one-shot HSE06 on r²SCAN+rVV10 orbitals and geometries run on a free-standing (100) film of 6 cation layers cut from polar orthorhombic (Pca21) Hf0.5Zr0.5O2, polar axis c, Hf and Zr in alternate planes, 1×2 cell, bare, doped with 2 Dy for Hf and 1 O vacancy per 51 Å² cell, dopants in the outermost cation layer at the face with the lower vacuum level before doping (remark: the same calculation in r2SCAN+rVV10 missed its lab check; the doped film is only metastable; the doped film is only metastable with the dopants in the middle; includes a rearrangement of a face with the dopants in the middle) finished: segregation energy per Dy atom from the film center, negative if favored = -0.350 eV per Dy
harmonic transition-state theory on RPBE//rev-vdW-DF2 run on Al(CH3)3* → Al(CH3)2* + CH3* on (CH3)3CN-precovered Mo(110) (2.9 (CH3)3CN/nm²), 1.75 nm² cell (remark: an adsorbed state may be short-lived; may be too fast, as any rise to the separated fragments isn't counted; the reactant is unbound in this method, so this means little) finished: log10 of the rate constant of the forward reaction in s⁻¹ at 200 °C = 12.3, log10 of the rate constant of the forward reaction in s⁻¹ at 300 °C = 12.4, log10 of the rate constant of the forward reaction in s⁻¹ at 400 °C = 12.4